neutral-water hydrolysis of the Si-N bond of Si(NH2)2-NH in the Si(NH2)2NH(SiH2NH)3 ring (a silicon nitride cluster), microsolvated by 3 additional waters, in pure water, associative channel by r2SCAN-D4/SMD//B3LYP-D4 (remark: this method missed its lab check; ωB97M-V's Si-N barriers are far below those from measured etch rates) => Gibbs energy barrier at 25 °C (largest rise from the reactants or any minimum reached first) 73.6 kJ/mol, log10 of the Eyring rate per bond in s⁻¹ (25 °C, in pure water) -0.1
InF3(01-12), ligand transfer F* + GeCl4 → Cl* + GeFCl3, which hands Cl to a top In atom (originally bonded to 6 F), 1.17 nm² cell by rev-vdW-DF2//r2SCAN+rVV10 (remark: r2SCAN+rVV10 missed its lab check on barriers; a more strongly bound state lies off this path) => overall barrier (largest rise from any state to a later one, desorption included) 0.21 eV
zinc-blende indium monophosphide, substitutional germanium on the phosphorus site, total magnetization (μB): 1 for q = 0, 0 for q = -1 by HSE06 (remark: from an extrapolated curve; such barriers missed their lab check, and real ones can be far lower) => Marcus capture barrier (electron capture at charge 0) 1.09 eV, classical capture barrier from the configuration-coordinate curves (hole capture at charge -1) 0.04 eV, Marcus capture barrier (hole capture at charge -1) 0.01 eV
near-interface Si_C defect in SiO2/4H-SiC(1-100), in 4H-SiC, d = 5.6 Å from interface 2, site CN = 4 (Si) by HSE06 (remark: one site in one model; this method missed its lab check) => isotropic Si-29 hyperfine coupling of the atom with the most spin (charge state +1) -5.2 MHz